DFT results

- Pt$_{3}$Pr$_{7}$ (P6$_{3}$mc): r2SCAN bulk resistivity at room temperature 270.0 μΩ·cm